DFT (PBEsol) run on Cs3 H6 Rh1 [No. 225] finished: average electron effective mass = 0.48 m0
HSE06+D3 run on Br6 C6 [No. 14] finished: average electron effective mass = 0.61 m0